DFT results

LDA predicts that Hf₃TaS₂Te₅Se in Pm has a density of states within about 0.4 eV of the Fermi level of 0.406 states/eV per atom. r²SCAN+SOC predicts that Cd₃SeTe₂ in Cc (remark: doubtful: it includes the strain energy of another functional's geometry) has a formation energy of -0.62 eV/atom. GGA-PBEsol gives a neutral carbon vacancy (V_C) in Ti₃ZnC₂ MAX phase (48-atom cell, μ_i = μ_i(pure element)) a formation energy of 2.40 eV. BEEF-vdW predicts that HfLi₂Au₂Hg in Cm has a volume of 18.9 Å³/atom. HSEsol predicts that a neutral Sn vacancy in In10Sn4Bi in I4/m (30-atom cell) (remark: doubtful) has a density of states within about 0.4 eV of the Fermi level of 0.334 states/eV per atom. PBEsol+SOC gives the (001) face of DyAlO₃ perovskite (5.2 Å thick) a largest spin moment on one atom of 4.717 μB and a largest orbital moment on one atom, in size of 2.838 μB. r²SCAN gives carbon substituting for phosphorus (C_P) in LaPt₂SnP in Cmme (1 out of 6) a substitution energy of 3.61 eV. HSE predicts that Ta substituting for Nb in KNaLaNbO5 in P4/nmm (1 in 4) has a substitution energy of -0.54 eV.